{"compound": "single Mg adatom on the Os(0001) surface", "method": "r²SCAN+rVV10", "nearest Os neighbor distance at the minimum-energy binding site [Å]": 2.69, "elevation above the unadsorbed surface's outermost atom at the energetically lowest site [Å]": 2.14, "Bader charge in the ground-state adsorption site [e]": 1.34, "magnitude of the Hirshfeld atomic spin population N↑ − N↓ of the adatom at the minimum-energy site [μ_B]": 0.00, "hcp−fcc hollow-site energy difference [eV]": -0.049}